First-principles data

MoSi2 (I4/mmm), cleavage through a sheet of Ir on Mo sites in the (001) plane, C11b structure, 2.44 Ir per nm² or 1 per 4 primitive cells of the plane, neutral cell, cut between atomic planes 1.33 Å apart, with Si outermost on both sides
functional: PBEsol on rescaled r²SCAN geometries
remark: not checked against measurements
segregation energy per Ir atom from the bulk to the relaxed fracture surface (negative for an embrittler): -1.35 eV
relaxed (W_sep − W_sep,pure)/W_sep,pure: -10.1 %
energy per unit cross-sectional area to cleave into two relaxed surfaces: 4.74 J/m²